{"compound": "S3 Se1 Zn4", "space_group": "No. 215", "system": "Si at an interstitial site (Siᵢ), alloy with an ordered atomic arrangement", "method": "r2SCAN", "Si–S nearest-neighbour bond length for charge +2 [Å]": 2.27, "Si–S nearest-neighbour bond length for charge +1 [Å]": 2.01, "Si–S nearest-neighbour bond length for charge 0 [Å]": 2.05, "Si–S nearest-neighbour bond length for charge -1 [Å]": 2.13, "Si–S nearest-neighbour bond length for charge -2 [Å]": 2.17}
{"compound": "In1 P1", "space_group": "No. 216", "system": "ordered substitutional alloy with C occupying 1/8 of the P sites, In₈P₇C (F-43m), uncharged cell, pure shear stress on (111) along [11-2], other stresses zero", "method": "r2SCAN", "In-P bond length (most elongated bond of this type) under a shear strain of 36.8% [Å]": 2.810, "In-P bond length (most elongated bond of this type) under a shear strain of 38.5% [Å]": 2.847}
{"compound": "c-BN", "system": "Be–vacancy defect pair (Be(B)–Vac(N)), lowest-energy configuration for each charge state", "method": "HSE06", "remark": "not checked against measurements", "thermodynamic transition level ε(+1/0) relative to the valence band maximum at a hydrostatic volumetric strain of -1.5% [eV]": 0.982, "thermodynamic transition level ε(+1/0) relative to the valence band maximum at a hydrostatic volumetric strain of +1.5% [eV]": 1.212, "E_v-referenced +1/0 charge-state transition energy at -2% biaxial strain in the (001) plane, most favourable orientation [eV]": 0.761, "E_v-referenced +1/0 charge-state transition energy at +2% biaxial strain in the (001) plane, most favourable orientation [eV]": 1.161, "defect level E(+1/0) − E_v in the most stable orientation, uniaxially stressed along [110] to -1% strain [eV]": 1.000, "defect level E(+1/0) − E_v in the most stable orientation, uniaxially stressed along [110] to +1% strain [eV]": 1.125}
{"compound": "indium gallium oxide (amorphous, 2 In per 1 Ga)", "system": "O atom (neighbours Ga at 1.90 Å (which has 4 O), In at 2.10 Å (5 O), In at 2.21 Å (5 O)), defect-free, melt-quenched sample 3, broadened by 1 eV, energy scale aligned to the experimental peak of ZnO", "method": "LAK with a full core hole on r2SCAN geometries", "remark": "not checked against measurements; a learned potential made the glass", "O K-edge XAS peak cross-section (1st of 2 peaks) [Mb]": 0.92, "O K-edge absorption cross section at the 2nd of 2 peaks [Mb]": 0.79}
{"compound": "monoclinic ZrO2", "space_group": "P21/c", "system": "W on Zr's site, charge +1, spin 1/2, about C1 symmetry, nucleus: Zr with 7 O at 2.04 to 2.27 Å, 3.33 Å from the atom with the most spin", "method": "HSE06", "remark": "not checked against measurements", "quadrupole interaction constant eQV_zz/h for zirconium-91 [MHz]": -25.0, "EFG asymmetry parameter η": 0.42}
{"compound": "3C-SiC", "space_group": "F-43m", "system": "Co on Si's site, 3C polytype, charge 0, spin 1/2, about Cs symmetry, nucleus: Si with 4 C at 1.88 to 1.90 Å, 3.08 Å from the atom with the most spin, mean of 2 alike, the lower in isotropic coupling's size of 2 such", "method": "HSE06", "remark": "the isotropic part lacks core polarization", "isotropic hyperfine interaction with the ²⁹Si nucleus [MHz]": -9.76, "axial spin-dipolar term b of the ²⁹Si A-tensor (A∥ = a_iso + 2b) [MHz]": -0.82}
{"compound": "Si", "system": "Ga–Se defect pair (Ga(Si)–Se(Si)), charge 0, spin 1/2, about C3v symmetry, nucleus: Se with 3 Si at 2.49 Å and 1 Ga at 2.63 Å, part of the defect, 2.49 Å from the atom with the most spin", "method": "r2SCAN on HSE06 geometries", "remark": "probably depends on the cell's size", "Voronoi spin population of the atom [electrons]": 0.029}
{"compound": "cyclo[C(CH)CHCHCHCH]_ads → cyclo[C(C)CHCHCHCH]_ads + H_ads at the rhodium (100) surface", "method": "RPBE//rev-vdW-DF2", "reaction barrier measured from the adsorbed reactant [eV]": 0.62}
{"compound": "cubic Y₂O₃", "system": "Sn substitutional on Y (Sn(Y)), charge 0, spin 1/2, on the Y site with 6 O at a mean 2.28 Å, about S6 symmetry, nucleus: Y with 6 O at 2.28 to 2.29 Å, 5.3 Å from the atom with the most spin, mean of 6 alike", "method": "DD-PBE0 on HSE06 geometries", "remark": "this charge is never the stable one", "Voronoi spin population of the atom [electrons]": 0.001}
{"compound": "dangling bond of Si3≡Si• type near the Si(001)/HfSiO₄ interface", "system": "0.5 Å into the Si from interface 2, the lower (001) face of Si against HfSiO4, total charge 0, reaction: Si• + H2O → Si-OH + H", "method": "LC-ωPBE", "remark": "one path at one site in one model; the released atom ends up bonded, not free; an end point may not be fully relaxed; the path dips below its start; not checked against measurements", "initial-state energy relative to the isolated neutral dangling bond and gas-phase H₂O [eV]": -0.03}
{"compound": "H₂O₂* + Cl* → OOH* + HCl* on Ir(111) (7.8 Cl/nm² precoverage)", "system": "slab area 1.03 × 10⁻¹⁴ cm² per cell", "method": "harmonic transition-state theory on r2SCAN+rVV10//rev-vdW-DF2", "remark": "the same calculation in rev-vdW-DF2 missed its lab check on clean surfaces' barriers; the layer rearranges into a higher form than its reference, and a lower one may exist; the barrier may be too high, as the path starts above the reactants' lowest state; the saddle has no imaginary mode on a rigid slab; the search may have missed a lower arrangement of the layer; the saddle is mainly another motion than the bond's breaking; may be too fast, as any rise to the separated fragments isn't counted; a reactant or product has no intact minimum", "log10 of the forward rate coefficient in s⁻¹ per surface site at 200 °C, for unit coverages of the reactants": -1.0, "log10 of the forward rate coefficient in s⁻¹ per surface site at 300 °C, for unit coverages of the reactants": 1.3, "log10 of the forward rate coefficient in s⁻¹ per surface site at 400 °C, for unit coverages of the reactants": 2.9}
{"compound": "corundum (Al₂O₃)", "system": "Y–Zn defect pair (Y(Al)–Zn(Al)), charge 0, spin 1/2, about C1 symmetry, nucleus: Y with 8 O at 2.07 to 3.04 Å, part of the defect, 4.19 Å from the atom with the most spin", "method": "r2SCAN on HSE06 geometries", "remark": "the isotropic part lacks core polarization", "A_iso(⁸⁹Y) [MHz]": -7.45, "⁸⁹Y uniaxial hyperfine constant (A∥ − a_iso)/2 [MHz]": -3.05}
{"compound": "O vacancy near the interface of monoclinic-phase HfO₂(001) on an amorphous SiO₂ layer", "system": "0.5 Å into the monoclinic HfO2 from interface 2, total charge 0, reaction: the O vacancy + H2 → 2 H on its cations", "method": "RPBE", "remark": "one path at one site in one model; not checked against measurements", "E_TS − E_FS [eV]": 2.23}
{"compound": "monoclinic HfO₂", "system": "S–Sc defect pair (S(O)–Sc(Hf)), charge 0, spin 1/2, on the O site with 3 Hf at a mean 2.08 Å, about C1 symmetry, nucleus: Hf with 6 O at 2.04 to 2.21 Å and 1 S at 2.85 Å, 2.85 Å from the atom with the most spin", "method": "DD-PBE0 on HSE06 geometries", "remark": "this charge is never the stable one", "Voronoi spin population of the atom [electrons]": 0.026}
{"compound": "indium gallium oxide (amorphous, 1 In per 5 Ga)", "system": "mean spectrum of 8 random O atoms, defect-free, melt-quenched sample 1, broadened by 1 eV, energy scale aligned to the experimental peak of ZnO", "method": "r2SCAN with half a core hole", "remark": "such values missed their lab check; a learned potential made the glass", "oxygen K-edge XAS onset (0.25 Mb cross-section threshold) [eV]": 532.78, "intensity-weighted mean energy of the O K-edge absorption (528–548 eV) [eV]": 539.38, "O K-edge XANES peak energy (peak 1 of 2) [eV]": 535.1, "photon energy of O K-edge absorption peak 2 of 2 [eV]": 538.8}
{"compound": "Mg at the Σ3 CSL twist boundary on the (110) plane of bcc Mo", "system": "number of solute atoms per unit GB area = 1.19 nm⁻²", "method": "r2SCAN", "remark": "this method missed its lab check; the solute's site lies off the boundary plane", "most negative segregation energy among the sites, from the most stable site in bulk Mo (negative = attractive) [eV]": 0.03}
{"compound": "gallium zinc oxide (amorphous, 1 Ga per 2 Zn)", "system": "Zn atom (with a share of the trapped electrons; neighbours O at 1.99, 2.02 and 2.03 Å; nearest metal Zn at 2.61 Å; 1.51 Å from the defect) at an O vacancy (charge 0; the missing O was bonded to 4 Zn; nearest metals Zn at 1.5 Å, Zn at 1.6 Å, Zn at 1.9 Å, Zn at 2.2 Å and Zn at 3.1 Å)", "method": "r2SCAN ΔSCF", "remark": "not checked against measurements; a learned potential made the glass", "ΔE_B(Zn 2p) with respect to the pristine-film Zn average [eV]": 0.20}
{"compound": "rutile SnO₂", "space_group": "No. 136", "system": "In–Sb defect pair (In(Sn)–Sb(Sn)), charge +1, spin 1/2, about Cs symmetry, nucleus: Sn with 6 O at 1.99 to 2.15 Å, 2.15 Å from the atom with the most spin", "method": "DD-PBE0 on HSE06 geometries", "Voronoi spin population of the atom [electrons]": -0.006}
{"compound": "defect-free single crystal of face-centered cubic Cu", "system": "uniaxial tensile strain perpendicular to (335) at 0 K, no Poisson contraction or shear, minimal cell precluding slip, positive in tension", "method": "PBEsol", "normal stress σ at a strain of 30% [GPa]": 23.8, "normal stress σ at a strain of 33% [GPa]": 23.2}
{"compound": "the transition state of the gas-phase abstraction Co(tmeda)Cl2 + CH3 → Co(CH3N(CH2)CH2CH2N(CH3)CH3)Cl2 + CH4", "system": "triplet path; tmeda: tetramethylethylenediamine", "method": "ωB97X-D3(BJ)", "remark": "spin-contaminated", "distance between the C and H atoms of the bond being broken [Å]": 1.34, "C-H Mayer bond order (breaking bond)": 0.50, "incipient C–H bond distance [Å]": 1.35, "C–H Mayer bond order (forming bond)": 0.55}
{"compound": "Si2 Ti1", "space_group": "No. 63", "system": "vacancy-assisted Cd migration, substituting for Si, with an Si vacancy partner, cell setting a < c < b, rich conditions bounded by the elemental phases or by spontaneous vacancy formation, other compounds neglected", "method": "PBEsol on r2SCAN geometries", "remark": "the same calculation in r2SCAN missed its lab check; diffusion in real samples may be far faster", "Q with thermal equilibrium vacancies (Ti-rich limit) [eV]": 0.77, "Q with thermal equilibrium vacancies (Si-rich limit) [eV]": 1.78}
{"compound": "Ga₂O₃ (amorphous)", "system": "O atom (bonded to 3 Ga; 3.48 Å from the defect) at an O vacancy (charge 0; the missing O was bonded to 3 Ga; nearest metals Ga at 1.4 Å, Ga at 1.5 Å, Ga at 2.8 Å, Ga at 3.2 Å and Ga at 3.3 Å)", "method": "HSE06 on r2SCAN geometries", "remark": "such values missed their lab check; a learned potential made the glass", "oxygen-17 quadrupolar coupling C_Q [MHz]": 4.52}
{"compound": "Si–Si bond cleavage by water in the Si cluster model Si(SiH₃)F₂-SiH₃ in the aqueous phase", "system": "associative pathway in pure water, 6 extra explicit H2O", "method": "LC-ωPBE-D3(BJ)/SMD//B3LYP-D4", "remark": "this method missed its lab check", "Gibbs free energy barrier at 25 °C (largest rise from the reactants or any preceding minimum) [kJ mol⁻¹]": 76.4, "per-bond log10 TST rate (rate in s⁻¹) in water alone at T = 25 °C": -0.6}
{"compound": "SnS-type SnGeSeTe monolayer with Ge and Se on top and Sn and Te on the bottom", "system": "polar initial guess, then relaxed", "method": "HSE06 on r2SCAN+rVV10 geometries", "remark": "not checked against measurements; another form is lower than the polar one", "in-plane electric polarisation (P_2D) [pC/m]": 389, "vacuum-to-vacuum electrostatic potential step (top minus bottom) [V]": -0.343, "Z_eff per metal atom over its polar displacement [e]": 4.7}
{"compound": "indium gallium oxide (amorphous, 1 In per 2 Ga)", "system": "O atom (bonded to 2 In and 1 Ga; 3.54 Å from the defect) at interstitial H (charge -1; as H on metal; nearest metals In at 1.9 Å, In at 2.0 Å, Ga at 3.2 Å, Ga at 3.2 Å and In at 3.5 Å)", "method": "HSE06 on r2SCAN geometries", "remark": "such values missed their lab check; a learned potential made the glass; usually not the lowest form at this charge; includes a lasting rearrangement of the glass", "oxygen-17 quadrupolar coupling C_Q [MHz]": 5.31}
{"compound": "polar o-phase Hf₀.₅Zr₀.₅O₂ (Pca21, No. 29) with Se at an anion-site fraction of 3.12%", "system": "fully relaxed, one Hf₁₆Zr₁₆O₆₂Se₂ SQS, uniform shift-across (SA) switching path through Pbcm, O passing through the cation planes", "method": "r2SCAN+rVV10", "volume per cation site at the transition state [Å3]": 33.76, "computed electronic band gap (at the transition state) [eV]": 2.53}
{"compound": "Ga1 In1 O4 Zn1", "space_group": "No. 10", "system": "Al–O defect pair (Al(Zn)–Oᵢ), ordered-cation model, N↑ − N↓ equivalent to 0 μB at q = +1 and 1 μB at q = 0, q = +1 not in its lowest-energy configuration but a metastable one", "method": "DD-r2SCAN", "remark": "a lower electronic state was found; one charge is never the lowest (negative U); such values missed their lab check", "Franck–Condon shift d_FC in charge state +1, from the geometry of charge state 0 [eV]": 2.82, "mean number of phonons emitted (Huang–Rhys factor) on relaxing in charge state +1 from the charge 0 geometry": 50, "ħΩ (charge +1, +1/0 configuration coordinate) [meV]": 56, "ħΩ (charge 0, +1/0 configuration coordinate) [meV]": 38}
{"compound": "N_3≡As configuration, As substituting for the dangling-bond Si, near the interface of Si₃N₄ on the polar GaN faces", "system": "a-Si₃N₄/GaN(000-1) N-face, interface 2, 1.0 Å into the a-Si₃N₄", "method": "HISS", "remark": "one site in one model; includes a wider rearrangement of the stack; the same calculation in HSE06 missed its lab check", "E(0/-2) − E_V, with E_V of GaN [eV]": 3.75}
{"compound": "clean AlN(10-10) slab", "system": "reaction NH2N(CH3)2(g) → NH2* + N(CH3)2* (dissociative adsorption; NH2 goes to the N atom and N(CH3)2 to the Al atom) at two top atoms that face each other across a trough (bare Al and bare N), simulation box cross-sectional area: 1.23 nm2", "method": "transition-state theory on r2SCAN+rVV10", "remark": "this method missed its lab check on barriers", "log10 of the reaction rate per free site (s⁻¹) from the gas phase at 1 Torr and 1100 °C": 2.4, "log10 of the reaction rate per free site (s⁻¹) from the gas phase at 1 Torr and 1350 °C": 2.4, "log10 of the reaction rate per free site (s⁻¹) from the gas phase at 1 Torr and 1600 °C": 2.4, "decadic logarithm of the unimolecular rate constant (s⁻¹) for reaction of the adsorbed complex at 1100 °C": 5.6, "decadic logarithm of the unimolecular rate constant (s⁻¹) for reaction of the adsorbed complex at 1350 °C": 7.1, "decadic logarithm of the unimolecular rate constant (s⁻¹) for reaction of the adsorbed complex at 1600 °C": 8.2}
{"compound": "one H₂O molecule on free-standing monolayer H-phase MoS₂ with a hole of one hexagonal ring (three Mo and three S columns)", "system": "chemisorbed", "method": "r2SCAN+rVV10", "remark": "one such state, which may not be the lowest", "largest sheet-atom displacement [Å]": 0.08, "M_tot (spin) [Bohr magnetons]": 0.00, "m_opp,max within the PAW sphere [Bohr magnetons]": 0.44, "largest on-site moment in the PAW sphere, magnitude [Bohr magnetons]": 0.44}
{"compound": "Ta–N bond cleavage in TaO(OH)₂-NHTaO(OH)₂ (a cluster model of an oxidized tantalum nitride surface) by H₃PO₄ in aqueous solution", "system": "1 M etchant, 3 more waters treated explicitly, bond from the metal to the incoming group forms first", "method": "ωB97M-V/SMD//B3LYP-D4", "remark": "this method missed its lab check; another path, with a much lower barrier, may be taken instead; rough, as its top isn't a saddle; the metal has fewer neighbors than in many solids, so may react far more easily than its film; the metal may hold too few waters; ωB97M-V's barriers on metals are below measured ones; forms with a further bridge, which can be much lower, were left out", "gas-phase electronic energy component of the Gibbs free energy of activation at 25 °C [kJ mol⁻¹]": 59.5, "solvation contribution to the Gibbs free energy of activation (implicit solvent, 25 °C) [kJ mol⁻¹]": -10.9, "zero-point energy contribution to the Gibbs free energy of activation at 25 °C [kJ mol⁻¹]": -2.3, "thermal enthalpy part of the Gibbs energy barrier at 25 °C [kJ mol⁻¹]": 1.9, "activation entropy term −TΔS‡ at 25 °C [kJ mol⁻¹]": -5.3}
{"compound": "As1 Ga1", "system": "N–S defect pair (N(As)–S(As)), charge 0, spin 1/2, about Cs symmetry, nucleus: Ga with 4 As at 2.45 to 2.47 Å, 4.36 Å from the atom with the most spin, mean of 2 alike", "method": "r2SCAN on HSE06 geometries", "remark": "this charge is never the stable one; probably depends on the cell's size", "Voronoi spin population of the atom [electrons]": 0.015}